crystal	system	functional	remark	O 1s XPS peak position on a binding-energy scale zeroed at the adsorbate-free surface's vacuum level and calibrated with one measured line [eV]	O 1s BE shift from the substrate signal [eV]
α-cristobalite SiO2(101) with 4.9 Q³ silanols/nm²	surface O atom (bonded to Si, and to Al of the adsorbate; 0.3 Å below the adsorbate-free surface's top heavy atom) beside the adsorbed product of the step O-H* + AlMe2(OiPr) → O-AlMe(OiPr)* + CH4, coverage = 0.61/nm2	HSE06 ΔSCF on r2SCAN+rVV10 geometries	its lab check passed, but had no case like this; the product may have lower forms	536.70	-1.25